DFT-r2SCAN gives amorphous InGaZnO₄ with one O atom replaced by N (site: O, original bonds: O–Ga 1.83 Å, O–Ga 1.85 Å, O–Zn 1.96 Å) (remark: a learned potential made the glass; not checked against measurements, and a related check on crystals missed; a single hole may be bound too weakly; one site in one model) an effective Hubbard correlation energy U of the defect of 1.07 eV.
DFT-r2SCAN predicts that an O vacancy near the interface of SiO2 on the polar faces of 4H-SiC (5.3 Å into the amorphous SiO2 from interface 2, the C face, (000-1), of 4H-SiC against SiO2, at a site bonded to 2 Si) (remark: one site in one model; the same calculation in HSE06 missed its lab check) has a U_eff (q = +1) of -1.16 eV.